- (0001) surface of β-Si₃N₄ terminated by OH (6.0 nm⁻²) and NH (6.0 nm⁻²), etch step (*N)2(*NH)SiF + HF(g) + NH3(g) → (*N)(*NH)SiF2 + *NH + NH3(g) (HF breaking the Si-N back bond (to *N), with NH3 as the proton's relay), simulation box with 1.50 nm² in-plane area: r2SCAN+rVV10 (remark: one edge is a state of the slab's back; the surface is metastable, as it has a lower form) highest occupied level of the slab (before the step, relative to vacuum) -6.56 eV, lowest unoccupied level of the slab (before the step, relative to vacuum) -1.94 eV, highest occupied level of the slab (after the step, with any gaseous product gone, relative to vacuum) -6.57 eV, lowest unoccupied level of the slab (after the step, with any gaseous product gone, relative to vacuum) -1.93 eV
- hydroxylated α-cristobalite SiO₂(101) (single silanols, 4.9 OH/nm²), reaction O-H* + AlHMe2 → O-AlMe2* + H2 (first ligand exchange), simulation box cross-sectional area: 1.63 nm2: r2SCAN+rVV10 highest occupied level of the slab (after the step, with any gaseous product gone, relative to vacuum) -6.48 eV, lowest unoccupied level of the slab (after the step, with any gaseous product gone, relative to vacuum) -1.65 eV, change in the cell's outward dipole (after the step, with any gaseous product gone, from the surface before the step) 0.01 e Å
- Si₀.₅Ge₀.₅(100)(2×1) with two Cl per dimer (one on each atom), etch step (*Ge)(*Si)(*SiCl)GeCl + HCl(g) → (*Ge)(*Si)GeCl2 + *SiHCl (HCl breaking the Ge-Si dimer bond), at the Ge that starts bonded to Cl at 2.16, Si at 2.41, Si at 2.47 and Ge at 2.44 Å, whose 2.47 Å bond breaks, 1.22 nm² cell: r2SCAN+rVV10 (remark: its k-points omit Γ, so the gap may be too wide; one random arrangement of the alloy) highest occupied level of the slab (before the step, relative to vacuum) -6.30 eV, lowest unoccupied level of the slab (before the step, relative to vacuum) -4.82 eV
- Si(100)-(2×1) slab with one H per dimer atom, after 1.7 HCl molecules per nm² are adsorbed, periodic surface cell, 1.18 nm² in area: HSE06//r2SCAN+rVV10 (remark: a rebuilt layer, which a real surface needn't reach; r2SCAN+rVV10 missed its lab check on level shifts) highest occupied level of the slab (relative to vacuum) -5.87 eV, lowest unoccupied level of the slab (relative to vacuum) -3.95 eV